First-principles data

Task: estimate the HSE06 hybrid DFT result for a thin (001)-oriented layer of AuPtHf₂ (about 13 Å thick (on the ordered crystal's own axes), with Sc for the outermost Hf).
Answer: WF 2.84 eV

Task: estimate the HSE06 hybrid DFT result for a (010) slab of Sn₂Au₃Mg₈ (space group #65) (20.5 Å film).
Answer: WF 4.47 eV

Q: What does DFT (PBEsol) give for a (010) slab of Zn₅Rh₆B (space group #71) (8.9 Å film)?
A: The WF is 4.49 eV.

Task: estimate the r2SCAN+SOC result for a (100) slab of Pd₃S (space group #63) (3.7 Å film).
Answer: WF 4.29 eV

Task: estimate the r2SCAN+SOC result for a (110) slab of ZnRhRuTi (space group #99) (4.3 Å film).
Answer: WF 4.60 eV

Task: estimate the r2SCAN+SOC result for a (100) slab of Ag₂W₅ (space group #12) (9.2 Å film).
Answer: WF 4.39 eV

Task: estimate the BEEF-vdW result for a (110) slab of AuLa₂Ge (space group #123) (5.1 Å film).
Answer: WF 3.23 eV

Task: estimate the DFT (PBEsol) result for a thin (101̄1)-oriented layer of NiFe₄ (about 8 Å thick ({733} on the underlying cubic axes), with Cu for the outermost Fe).
Answer: WF 4.61 eV